- Sc₃CoIn₂ intermetallic (space group P4/mmm, #123), at 5 GPa: DFT (PBEsol) volume 18 Å³ per atom
- TaTiWMo₅ intermetallic (space group I4mm, #107): r²SCAN+SOC volume 16 Å³ per atom
- Ga₆Se₃S₂ (space group R3̄m, #166): PET-OMat-S (machine-learned potential) volume 21 Å³ per atom
- indium gold antimonide InAuSb (space group F4̄3m, #216): DFT (r2SCAN) volume 25 Å³ per atom
- HgInAs (space group C2/m): DFT (r2SCAN) volume 24 Å³ per atom
- Rh3In4 (space group R-3m): DFT (PBEsol) volume 18 Å³ per atom
- Sr2YScAu4Zn4 (space group C2/m): DFT (r2SCAN) volume 22 Å³ per atom
- ruthenium iridium oxide RuIrO₄ (space group Cmmm, #65), uniaxial [010] strain of +2%: optB88-vdW volume 11 Å³ per atom